According to r2SCAN+rVV10, CsLa3SnTe3 [P2_1/m, monoclinic] has a heat of formation of -1.58 eV per atom.
According to r2SCANh, Zn4Be12PoSe15 [R3m, rhombohedral] has a heat of formation of -0.87 eV per atom.
At the r2SCAN level, Y10Pt5Sb [P4/nbm, tetragonal] shows a heat of formation of -1.06 eV per atom.
At the r2SCAN+D4 level, La4Bi2Te3 [P-3m1] shows a heat of formation of -1.51 eV per atom.
According to r2SCAN, Ca2NiSi3 [P6/mmm] has a heat of formation of -0.61 eV per atom.
At the r2SCAN level, LaBi3O4S2 [Pm, monoclinic] shows a heat of formation of -1.64 eV per atom.
At the r2SCAN level, Pb5Ru8O26 [R-3m] shows a heat of formation of -1.15 eV per atom.
According to r2SCAN+rVV10, Sr3LaSbTe2Se [R3m] has a heat of formation of -1.95 eV per atom.